First-principles data

In experiments on K2WCl6 (Fm-3m), the formation enthalpy is -1380 kJ/mol (single crystal, 298 K). At the r2SCAN+rVV10 level, K$_2$WCl$_6$ (#87) shows an E$_{form}$ of -1.70 eV atom⁻¹. According to DFT-r2SCAN, TmWIr$_6$ (#225) has an E$_{form}$ of -0.51 eV atom⁻¹. As measured, Li3BN2 (α, tetragonal, P42212) has a density of 1.75 g/cm³ (experimental density). According to DFT-PBE, Li$_3$BN$_2$ (#136) has a mass density of 1.75 g cm⁻³, an energy relative to the most stable decomposition products of -166 meV atom⁻¹ and a cohesive energy (E$_{coh}$) of 4.44 eV atom⁻¹. At the r2SCAN+U+rVV10 level, MnGeO$_4$ (#109) shows a magnetization M of 0.00 Bohr magnetons per atom. At the r2SCAN+U level, Li$_3$CrF$_6$ (#148) shows a mass density of 3.04 g cm⁻³ and an energy relative to the most stable decomposition products of 1 meV atom⁻¹. At the r2SCAN+rVV10 level, Y3SBr7 (P3m1) shows an E$_{form}$ of -2.15 eV atom⁻¹. In experiments on MoO2 (P21/c), the formation enthalpy is -140 kcal/mol, or -2.02 eV/atom. At the r2SCAN+U level, tugarinovite (MoO$_2$) (no spin) shows an E$_{form}$ of -1.85 eV atom⁻¹. According to DFT-r2SCAN, calcite-type GaBO$_3$ (#167) has an E$_{form}$ of -2.34 eV atom⁻¹. In the lab, HgAl2S4 (Fd-3m) shows a density of 4.68 g/cm³ (spinel, metastable high-pressure phase, X-ray density). According to r2SCAN+rVV10, HgAl2S4 (Fd-3m) has a mass density of 4.67 g cm⁻³, an energy relative to the most stable decomposition products of -17 meV atom⁻¹ and a cohesive energy (E$_{coh}$) of 3.92 eV atom⁻¹. At the r2SCAN+U level, BeMn$_2$O$_4$ (#62) shows a calculated E$_{gap}$ of 0.45 eV. At the DFT-r2SCAN level, Zn$_2$GeSe$_4$ (#227) shows a volume of 21.9 Å³ per atom. At the DFT-r2SCAN level, Y$_4$In$_2$O (#139) shows a modulus of elasticity in shear of 44.4 GPa and a Young's modulus of 110 GPa.